Calculations on CdYCsBr6 [P312] with r2SCAN+SOC yield a volume of 41.1 Å³ per atom.